Calculations on Ca2Pd2Cu [C2/c, monoclinic] with DFT-r2SCAN yield a formation energy from the elements of -0.56 eV/atom.
With DFT-r2SCAN, we obtain for Zr2Rh3Al9 [C2/c] an electronic density of states at the Fermi level N(E_F) of 0.14 per eV per atom.
Calculations on TaNb3Se8 [Pm, monoclinic] with r2SCAN+rVV10 yield a CBM effective mass of 3.10 mₑ.
With DFT-r2SCAN, we obtain for HfAsSe [Immm] a normalized first moment of the occupied Se 4p projected density of states about E_F of -3.25 eV.